{"formula": "Si", "case": "cobalt interstitial defect, charge 0, spin 1/2, about D3d symmetry, nucleus: Co with 6 Si at 2.33 Å, part of the defect and with the most spin", "xc": "DFT-HSE06", "remark": "transition-metal guests' couplings missed their lab check; not HSE06's ground state; the orbital term is left out, and may be large", "⁵⁹Co isotropic hyperfine parameter a [MHz]": 105, "axial part (A∥ − A_iso)/2 of the ⁵⁹Co hyperfine coupling [MHz]": 131}